crystal & space group & theory & result \\
\hline
Ni$_4$Cu$_3$Ge (nickel copper germanide) & Pmma & r2SCAN & occupation n_4p per Ge atom 3.2; DOS-weighted average of E − E$_F$ over occupied Ge 4p states -4.83 eV \\
Nb4InC2Se & P-6m2 & r2SCAN & occupation n_2p per C atom 3.2; DOS-weighted average of E − E$_F$ over occupied C 2p states -4.80 eV; occupation n_4p per Se atom 4.4; DOS-weighted average of E − E$_F$ over occupied Se 4p states -5.35 eV \\
TiPdGe (titanium palladium germanide) & P$\bar{6}$2m & r2SCAN & occupation n_3d per Ti atom 2.8; DOS-weighted average of E − E$_F$ over occupied Ti 3d states -1.78 eV; occupation n_4d per Pd atom 9.2; DOS-weighted average of E − E$_F$ over occupied Pd 4d states -3.86 eV; occupation n_4s per Ge atom 1.4; DOS-weighted average of E − E$_F$ over occupied Ge 4s states -9.44 eV \\
LiAg$_5$F$_6$ (lithium silver fluoride) & C2/m & r2SCAN & occupation n_4d per Ag atom 9.9; occupied Ag 4d band centre relative to the VBM -1.54 eV; occupation n_2p per F atom 5.7; occupied F 2p band centre relative to the VBM -3.81 eV \\
Y-Pd-Ag compound Y$_2$Pd$_3$Ag$_2$ & C2/m & r2SCAN & occupation n_4d per Y atom 2.1; DOS-weighted average of E − E$_F$ over occupied Y 4d states -2.51 eV; occupation n_4d per Pd atom 9.4; DOS-weighted average of E − E$_F$ over occupied Pd 4d states -2.86 eV; occupation n_4d per Ag atom 9.8; DOS-weighted average of E − E$_F$ over occupied Ag 4d states -4.97 eV \\
Rb-Mg-Pb-Sn compound Rb$_4$Mg$_2$PbSn & Amm2 & r2SCAN & occupation n_4p per Rb atom 6.0; occupied Rb 4p band centre relative to the VBM -12.58 eV; occupation n_6s per Pb atom 1.8; occupied Pb 6s band centre relative to the VBM -7.91 eV; occupation n_6p per Pb atom 4.0; occupied Pb 6p band centre relative to the VBM -0.79 eV \\
Pd-Cu-In compound Pd$_4$Cu$_3$In & P4/mmm & r2SCAN & occupation n_4d per Pd atom 9.4; DOS-weighted average of E − E$_F$ over occupied Pd 4d states -2.94 eV; occupation n_3d per Cu atom 9.8; DOS-weighted average of E − E$_F$ over occupied Cu 3d states -2.22 eV; occupation n_5s per In atom 1.2; DOS-weighted average of E − E$_F$ over occupied In 5s states -6.44 eV \\
RbBaPaO4 & I4mm & r2SCAN & occupation n_5f per Pa atom 1.6; occupied Pa 5f band centre relative to the VBM -1.53 eV; occupation n_2p per O atom 4.9; occupied O 2p band centre relative to the VBM -1.75 eV \\
KV$_2$(P$_2$O$_7$)$_2$ & P$\bar{1}$ & r²SCAN+U & occupation n_3p per K atom 6.0; DOS-weighted average of E − E$_F$ over occupied K 3p states -12.65 eV; occupation n_3d per V atom 2.9; DOS-weighted average of E − E$_F$ over occupied V 3d states -3.36 eV; occupation n_3p per P atom 1.1; DOS-weighted average of E − E$_F$ over occupied P 3p states -7.05 eV \\
Ni3CrSe2S2 & Cmm2 & r2SCAN & occupation n_3p per S atom 4.5; DOS-weighted average of E − E$_F$ over occupied S 3p states -4.81 eV \\
Sc-Pd-Ag-Au compound ScPdAgAu & I$\bar{4}$m2 & r2SCAN & occupation n_3d per Sc atom 1.8; DOS-weighted average of E − E$_F$ over occupied Sc 3d states -2.67 eV; occupation n_4d per Pd atom 9.4; DOS-weighted average of E − E$_F$ over occupied Pd 4d states -3.11 eV; occupation n_4d per Ag atom 9.8; DOS-weighted average of E − E$_F$ over occupied Ag 4d states -5.36 eV \\
Y$_4$AuBiSe$_2$ (yttrium gold bismuth selenide) & P2/m & r²SCAN+rVV10 & occupation n_4d per Y atom 2.1; DOS-weighted average of E − E$_F$ over occupied Y 4d states -2.89 eV; occupation n_5d per Au atom 9.6; DOS-weighted average of E − E$_F$ over occupied Au 5d states -5.08 eV; occupation n_6s per Bi atom 1.6; DOS-weighted average of E − E$_F$ over occupied Bi 6s states -11.38 eV \\